DFT results

Calculations on the (3 1 2̄) PtTi₄S₈ surface [C2/m] (terminated by Pt over 2 S) with r2SCAN meta-GGA yield a work function of 5.23 eV.
With r2SCAN meta-GGA, we obtain for the (1 1 1) Y₃InO surface [Pm3̄m] (terminated by O over Y₃In) a work function of 4.03 eV.
Calculations on the (001) surface of FeCu2Al7 [P4/mnc] (ending in 4 Cu over 4 Al) with r2SCAN meta-GGA yield a work function of 4.53 eV.
Calculations on the (0001) surface of Mg2Pd3Sn [P-3m1] (ending in half a plane of Sn over Pd) with r2SCAN meta-GGA yield a work function of 4.66 eV.
With r2SCAN meta-GGA, we obtain for the (100) surface of La4Co3MnO12 [P-1] (ending in O over O and O) a work function of 4.74 eV.
With r2SCAN meta-GGA, we obtain for the (0 0 1) ScRhAu₂ surface [P4/mmm] (terminated by 2 Au over ScRh) a work function of 4.40 eV.
Calculations on the (1 0 0) LaNi₂In surface [Pmma] (terminated by LaNiIn over Ni) with r2SCAN meta-GGA yield a work function of 3.13 eV.
With r2SCAN meta-GGA, we obtain for the (1 0 0) HfRh₄Zn₂Si surface [P4/mmm] (terminated by Rh₂ZnSi over HfRh₂Zn) a work function of 4.82 eV.
With r2SCAN meta-GGA, we obtain for the (0 0 1) Si₂BAs surface [I4̄2d] (terminated by 2 Si over BAs) a work function of 5.20 eV.
With r2SCAN meta-GGA, we obtain for the (1 1 0) DyCu₄Ag surface [F4̄3m] (terminated by DyCu₂Ag over 2 Cu) a work function of 3.35 eV.
With r2SCAN meta-GGA, we obtain for the (0 0 1) Pt₂CuIn surface [P4/mmm] (terminated by CuIn over 2 Pt) a work function of 4.15 eV.
Calculations on the (1 0 0) Nb₂Se surface [C2/m] (terminated by Se over 2 Nb) with r2SCAN meta-GGA yield a work function of 3.94 eV.
Calculations on the (1 1 2) alpha-NbPd₃ surface (terminated by NbPd₃ over NbPd₃) with r2SCAN meta-GGA yield a work function of 4.83 eV.
Calculations on the (0 1 1) Y₄Ni₃Cu surface [Pmm2] (terminated by Y over Ni, Ni, Y and Y) with r2SCAN meta-GGA yield a work function of 3.37 eV.
With r2SCAN meta-GGA, we obtain for the (1 0 0) ZrRuRhAl surface [F4̄3m] (terminated by half a layer of RuRh over ZrAl) a work function of 3.58 eV.
With r2SCAN meta-GGA, we obtain for the (1 0 0) eta-carbide Mo₄Co₂C surface (terminated by half a layer of Mo over Mo) a work function of 3.83 eV.
Calculations on the (0 1 1) YSc₂Zn surface [Immm] (terminated by Y over Sc) with r2SCAN meta-GGA yield a work function of 3.21 eV.
Calculations on the (1 0 1) LaNiRuB₂ surface [I4̄m2] (terminated by B over Ru) with r2SCAN meta-GGA yield a work function of 4.63 eV.
Calculations on the (101̄0) ThAu₂ surface [P6/mmm] (terminated by half a layer of Au over Au) with r2SCAN meta-GGA yield a work function of 4.38 eV.
With r2SCAN meta-GGA, we obtain for the (0001) Ca₃Y₃ScS₈ surface [R3̄m] (terminated by half a layer of Ca over S) a work function of 2.60 eV.
Calculations on the (112̄0) Sc₃Rh₄Cu surface [R3̄m] (terminated by Sc₃Rh₄Cu over Sc₃Rh₄Cu) with r2SCAN meta-GGA yield a work function of 3.98 eV.
With r2SCAN meta-GGA, we obtain for the (001) surface of Zn2SnGeN4 [I-4] (ending in Sn (out of ZnSn) over 2 N) a work function of 5.16 eV.
With r2SCAN meta-GGA, we obtain for the (1 0 1) YNi₂P₂ surface [I4/mmm] (terminated by P over Ni) a work function of 4.92 eV.
Calculations on the (001) surface of FeCo6Al5 [Cmmm] (ending in half a plane of Al over 3 Co) with r2SCAN meta-GGA yield a work function of 3.73 eV.
With r2SCAN meta-GGA, we obtain for the (101̄0) Sr₆Pd₂Au surface [P3̄1m] (terminated by Sr₂Au over Sr₂Pd) a work function of 2.69 eV.
Calculations on the (10-10) surface of Co2Ga3 [P-3m1] (ending in Ga over CoGa) with r2SCAN meta-GGA yield a work function of 4.34 eV.
Calculations on the (101̄0) ScCuGe surface [P6̄2m] (terminated by Cu over Ge) with r2SCAN meta-GGA yield a work function of 4.41 eV.
With r2SCAN meta-GGA, we obtain for the (0 0 1) ScAlGe surface [Cmcm] (terminated by half a layer of Al over ScGe) a work function of 4.13 eV.
With r2SCAN meta-GGA, we obtain for the (011̄2) LaRh₃ surface [R3̄m] (terminated by 3 Rh over La) a work function of 3.72 eV.
Calculations on the (111) surface of ScRhTe [F-43m] (ending in half a plane of Te over Rh) with r2SCAN meta-GGA yield a work function of 4.86 eV.
With r2SCAN meta-GGA, we obtain for the (0 0 1) SmCu₂Ge₂ surface [I4/mmm] (terminated by half a layer of Sm over Ge) a work function of 2.93 eV.
With r2SCAN meta-GGA, we obtain for the (1 0 1) YTiGe surface [P4/nmm] (terminated by half a layer of Ge over Ti) a work function of 4.48 eV.